formula	space group	system	functional	remark	result
beta-Si3N4	P63/m	Tc on Si's site, net spin 0 μB at charge -1 and 1 μB at charge -2	HISS	such values missed their lab check	0 K emission peak width (FWHM) for capture of a VBM hole by the -2 charge state 0.56 eV
RhAl (rhodium aluminide)	Pm3̄m, no. 221	one S atom captured by the Rh monovacancy, 8 Al and 5 Rh around S, counting Rh vacancy formation relative to pure Rh, S supplied by H₂S with loss of H₂	RPBE on rescaled r²SCAN geometries	not checked against measurements	E_sol (no ZPE) 3.96 eV; solution energy E_sol with r²SCAN ZPE 3.86 eV
o-hafnium(IV) oxide	Pca2₁, no. 29	Sc substituting for Hf complexed with Sc substituting for Hf, energetically preferred configuration in each charge state	HSE06	the pair may not be bound; its two charges lie on unlike sites or axes; not checked against measurements	(−2/0) transition level above the valence band 1.33 eV; pressure coefficient of ε(0/-2) − E_V -4 meV/GPa; linear pressure coefficient of E_CBM − ε(0/-2) 13 meV/GPa
GeO₂/Ge(001) interface	-	O atom (bonded to 2 Ge at 1.75 to 1.87 Å with an angle of 106°; 2.2 Å from the defect's centre; 2.0 Å into the amorphous GeO2 from the interface) at interstitial H (charge -1; 0.1 Å into the amorphous GeO2 from the interface) in a stack	r²SCAN ΔSCF on HSE06 geometries	atoms' shifts narrowly missed their lab check; one small model of the interface; includes a wider rearrangement of the stack; atoms move off their sites	O 1s core-level shift with respect to the mean binding energy in the interior of a-GeO₂ without the defect -1.77 eV
AlN (aluminium nitride)	P6₃mc, no. 186	(112̄2) surface, wurtzite structure, 18.4 Å slab, relaxed in the 1×1 cell, a corrugated cut whose sides interlock by 0.31 Å, with Al outermost on one side and N on the other	r2SCAN	may depend on the slab's thickness	workfunction (on the side cut with Al outermost) 3.54 eV; workfunction (on the side cut with N outermost) 5.04 eV
rutile-phase TiO₂ containing 1 Lu and 1 Ta in place of Ti atoms per 16 formula units	-	lowest-energy arrangement identified, zero stress, space group Cm (No. 8), axes of the ideal rutile cell with a ≤ b	PBEsol	the same calculation in PBEsol on the r2SCAN+rVV10 structure missed its lab check; the rutile cell can't hold a distortion that may lower it	electronic dielectric constant along a 6.86; b-axis optical permittivity 6.86; high-frequency dielectric constant along c 8.00
Ir in place of one W atom 1.5 Å below the W(100) surface	-	-	r²SCAN+rVV10 on rescaled rev-vdW-DF2 geometries	the same calculation in rev-vdW-DF2 missed its lab check on pure metals	energy to replace one tungsten atom with iridium using the elemental solids as reservoirs 0.43 eV; energy of segregation from the corresponding site 4.6 Å deep to this site (negative if favorable) -0.11 eV
NiSi₂ (nickel disilicide)	Fm3̄m, no. 225	Ag substituting for Si	PBEsol on r²SCAN geometries	not checked against measurements	heat of solution of silver (references: bulk Ag and bulk Si) 0.40 eV